First-principles data

Al/Ni-terminated NiAl(110) with adsorbed CH₃CHCHC by rev-vdW-DF2 (remark: this method missed its lab check) → formation energy ΔEf with respect to gaseous CH₄ and H₂ 4.32 eV
reaction Rh(C2H4)2(acac)(g) + 9 O2(g) → Rh(s) + 9 CO2(g) + 11/2 H2(g) + 2 H2O(g), acac: acetylacetonate by RPBE//rev-vdW-DF2 (remark: this method missed its lab check, putting depositions too far uphill) → ΔE_rxn (electronic) -35.60 eV, reaction free energy ΔG(T = 200 °C, pi = 1 bar for each gas) -39.98 eV, reaction free energy ΔG(T = 300 °C, pi = 1 bar for each gas) -40.73 eV, reaction free energy ΔG(T = 400 °C, pi = 1 bar for each gas) -41.49 eV